Simulation summary

compound & case & method & remark & result \\
\hline
gas-phase reaction Al(N(CH3)2)2(acac) → Al(CH3C(O)CHC(CH2)O)(N(CH3)2) + HN(CH3)2 & acac: acetylacetonate & r²SCAN+rVV10//PBE0-D3(BJ) & the same calculation in ωB97M-V missed its lab check on main-group barriers; the saddle lies below the separated products & single-step activation enthalpy at 298 K 110.3 kJ mol⁻¹ \\
the gas-phase oxidative addition Pt(CH3)2 + NH3 → PtH(CH3)2(NH2) & - & r²SCAN-D4//ωB97X-D3(BJ) & the same calculation in ωB97M-V missed its lab check on activation energies & H(TS) − H(separated reactants) at 298 K on the singlet (S = 0) surface 45.3 kJ mol⁻¹ \\
gas-phase reaction Al(iPr-amd)(CH3)2 → Al(CH3CH(CH3)NC(CH2)NCH(CH3)CH3)(CH3) + CH4 & iPr-amd: N,N'-diisopropylacetamidinate & rev-vdW-DF2//PBE0-D3(BJ) & the same calculation in ωB97M-V missed its lab check on main-group barriers & single-step activation enthalpy at 298 K 227.2 kJ mol⁻¹ \\
gas-phase reaction WCl5 + SiF(OH)(OSiH3)2 → W(OSiF(OSiH3)2)Cl4 + HCl & second reactant: a molecular model of a silanol beside a fluoride; surface modeled: silica & PW6B95-D3(BJ)//ωB97X-D3(BJ) & not checked against measurements; strong spin-orbit coupling is left out & H(TS) − H(separated reactants) at 298 K on the doublet (S = 1/2) surface -15.5 kJ mol⁻¹ \\
the gas-phase silylation CuCl + SiHCl3 → Cu(SiCl3) + HCl & - & r²SCAN-D4//ωB97X-D3(BJ) & not checked against measurements & H(TS) − H(separated reactants) at 298 K on the singlet (S = 0) surface 70.2 kJ mol⁻¹ \\
the gas-phase reaction Ta(NtBu)(NEtMe)3 + H2O → Ta(NtBu)(NEtMe)2(OH) + HNEtMe & - & ωB97M-V//PBE0-D3(BJ) & not checked against measurements; the reactants first form a complex; the barrier from the reactants' complex may be much higher & one-step barrier height in enthalpy at 298 K with respect to the free reactants -8.6 kJ mol⁻¹; activation Gibbs energy ΔG‡ at 298 K and 1 bar for a single step, with separated reactants as the zero of energy 41 kJ mol⁻¹; activation Gibbs energy ΔG‡ at 500 K and 1 bar for a single step, with separated reactants as the zero of energy 75 kJ mol⁻¹; activation Gibbs energy ΔG‡ at 700 K and 1 bar for a single step, with separated reactants as the zero of energy 108 kJ mol⁻¹ \\
gas-phase reaction Zr(NMe2)4 + NH3 → Zr(NH2)(NMe2)3 + HNMe2 & - & ωB97M(2)//PBE0-D3(BJ) & not checked against measurements; the barrier from the reactants' complex may be much higher & one-step barrier height in enthalpy at 298 K with respect to the free reactants 10.9 kJ mol⁻¹ \\
gas-phase reaction VOCl3 + HF → VOFCl2 + HCl & - & CCSD(T)//PBE0-D3(BJ) & not checked against measurements; the barrier from the reactants' complex may be much higher & one-step barrier height in enthalpy at 298 K with respect to the free reactants 51.5 kJ mol⁻¹ \\
gas-phase reaction V(NtBu)(NMe2)3 → V(NtBu)H(NMe2)2 + MeN=CH2 & - & PBE0-D3(BJ) & not checked against measurements & single-step enthalpy barrier at 298 K 195.3 kJ mol⁻¹; one-step activation entropy at 298 K and 1 bar -16 J/(mol K) \\
gas-phase reaction Ni(CH2CHCH2)2 → Ni + CH2CHCH2CH2CHCH2 & - & r²SCAN+rVV10//PBE0-D3(BJ) & the same calculation in ωB97M-V missed its lab check on main-group barriers; the saddle lies below the separated products; the products need a change of spin & single-step activation enthalpy at 298 K 131.3 kJ mol⁻¹ \\
gas-phase reaction Mo(NMe2)6 + H2O → Mo(NMe2)5(OH) + HNMe2 & - & ωB97M-V//PBE0-D3(BJ) & not checked against measurements; the barrier from the reactants' complex may be much higher & one-step barrier height in enthalpy at 298 K with respect to the free reactants 188.2 kJ mol⁻¹; activation Gibbs energy ΔG‡ at 298 K and 1 bar for a single step, with separated reactants as the zero of energy 235 kJ mol⁻¹; activation Gibbs energy ΔG‡ at 500 K and 1 bar for a single step, with separated reactants as the zero of energy 268 kJ mol⁻¹; activation Gibbs energy ΔG‡ at 700 K and 1 bar for a single step, with separated reactants as the zero of energy 299 kJ mol⁻¹ \\
gas-phase reaction Si2H6 + HF → SiH3F + SiH4 & - & r²SCAN-D4//PBE0-D3(BJ) & not checked against measurements; the barrier from the reactants' complex may be much higher & one-step barrier height in enthalpy at 298 K with respect to the free reactants 123.5 kJ mol⁻¹ \\
gas-phase reaction Al(N(CH3)2)2(EtCp) → AlH(N(CH3)2)(EtCp) + CH3NCH2 & - & ωB97M(2)//PBE0-D3(BJ) & the same calculation in ωB97M-V missed its lab check on main-group barriers & single-step activation enthalpy at 298 K 182.2 kJ mol⁻¹ \\
gas-phase reaction AlH2F → AlH + HF & - & r²SCAN-D4//PBE0-D3(BJ) & not checked against measurements; the saddle lies below the separated products & single-step enthalpy barrier at 298 K 318.6 kJ mol⁻¹ \\
gas-phase reaction Cu(dmap)2 + H2 → CuH(dmap) + Hdmap & dmap: 1-dimethylamino-2-propoxo & r²SCAN-D4//PBE0-D3(BJ) & not checked against measurements; the saddle lies below the separated products; oxidative addition wasn't searched & one-step barrier height in enthalpy at 298 K with respect to the free reactants 96.8 kJ mol⁻¹ \\
gas-phase reaction Co(MeCp)(CO)2 + NH3 → Co(NH2)(CO)2 + MeCpH & - & ωB97M-V//PBE0-D3(BJ) & not checked against measurements; the products need a change of spin; the barrier from the reactants' complex may be much higher & one-step barrier height in enthalpy at 298 K with respect to the free reactants 190.6 kJ mol⁻¹; activation Gibbs energy ΔG‡ at 298 K and 1 bar for a single step, with separated reactants as the zero of energy 235 kJ mol⁻¹; activation Gibbs energy ΔG‡ at 500 K and 1 bar for a single step, with separated reactants as the zero of energy 266 kJ mol⁻¹; activation Gibbs energy ΔG‡ at 700 K and 1 bar for a single step, with separated reactants as the zero of energy 297 kJ mol⁻¹ \\
homogeneous gas reaction in which HfI$_{4}$ and SiH$_{2}$Cl$_{2}$ swap ligands to yield HfClI$_{3}$ and SiH$_{2}$ClI & - & r²SCAN-D4//ωB97X-D3(BJ) & not checked against measurements & H(TS) − H(separated reactants) at 298 K on the singlet (S = 0) surface 80.4 kJ mol⁻¹ \\
gas-phase reaction between RhCl(PF3)2 and CH3 yielding Rh(PF3)2 and CH3Cl by abstraction & - & PBE0-D3(BJ)//ωB97X-D3(BJ) & the same calculation in ωB97M-V missed its lab check on activation energies & H(TS) − H(separated reactants) at 298 K on the doublet (S = 1/2) surface 15.7 kJ mol⁻¹ \\
the gas-phase reaction Ti(OMe)4 + H2S → Ti(OMe)3(SH) + MeOH & - & ωB97M-V//PBE0-D3(BJ) & not checked against measurements; the saddle lies below the separated products; the barrier from the reactants' complex may be much higher & one-step barrier height in enthalpy at 298 K with respect to the free reactants 31.3 kJ mol⁻¹; activation Gibbs energy ΔG‡ at 298 K and 1 bar for a single step, with separated reactants as the zero of energy 80 kJ mol⁻¹; activation Gibbs energy ΔG‡ at 500 K and 1 bar for a single step, with separated reactants as the zero of energy 112 kJ mol⁻¹; activation Gibbs energy ΔG‡ at 700 K and 1 bar for a single step, with separated reactants as the zero of energy 142 kJ mol⁻¹ \\
gas-phase reaction SiCl3OH → SiCl2O + HCl & - & rev-vdW-DF2//ωB97M-V & the same calculation in ωB97M-V missed its lab check on main-group barriers; the saddle lies below the separated products & single-step activation enthalpy at 298 K 219.6 kJ mol⁻¹ \\
gas-phase reaction SbH2(iBu) → SbH3 + Me2C=CH2 & - & ωB97M(2)//PBE0-D3(BJ) & not checked against measurements & single-step enthalpy barrier at 298 K 248.2 kJ mol⁻¹ \\
the gas-phase reaction Al(N(CH3)2)2(Me-amd) → AlH(N(CH3)2)(Me-amd) + CH3NCH2 & Me-amd: N,N'-dimethylacetamidinate & r²SCAN+rVV10//PBE0-D3(BJ) & the same calculation in ωB97M-V missed its lab check on main-group barriers & single-step activation enthalpy at 298 K 194.9 kJ mol⁻¹ \\
gas-phase reaction SiCl(CH3)3 + cyclo[OSiH2OSiH2OSiH2OSiH2] → Si(CH3)3(OSiH2OSiH2OSiH2OSiH2Cl) & second reactant: a molecular model of a siloxane ring of four Si; surface modeled: silica & PW6B95-D3(BJ)//ωB97X-D3(BJ) & not checked against measurements & H(TS) − H(separated reactants) at 298 K on the singlet (S = 0) surface 123.3 kJ mol⁻¹ \\
gas-phase reaction HfCp(NMe2)3 + H2O → Hf(NMe2)3(OH) + CpH & - & r²SCAN-D4//PBE0-D3(BJ) & not checked against measurements; the barrier from the reactants' complex may be much higher & one-step barrier height in enthalpy at 298 K with respect to the free reactants 47.0 kJ mol⁻¹ \\